DFT results

Co-Ni compound Co$_{5}$Ni$_{7}$ [C2/m] by r2SCAN => electronic DOS in a window of about ±0.4 eV centered on the Fermi energy 0.945 states/eV per atom, spin polarization around the Fermi energy -71.31 %, maximum site-projected spin moment 1.941 Bohr magnetons
Sn3Cd4S3Se4 [R3m] by r2SCAN => electronic DOS in a window of about ±0.4 eV centered on the Fermi energy 0.068 states/eV per atom
Zr-Ni-Ga compound Zr$_{4}$NiGa [P4/mcc], pressurized to 3 GPa by WC => electronic DOS in a window of about ±0.4 eV centered on the Fermi energy 1.236 states/eV per atom
Zr-Ti-Co-Cu compound Zr$_{2}$TiCo$_{3}$Cu$_{6}$ [Cmcm] by PBEsol => electronic DOS in a window of about ±0.4 eV centered on the Fermi energy 0.371 states/eV per atom, energy relative to the Fmmm ordering -2.070 meV atom⁻¹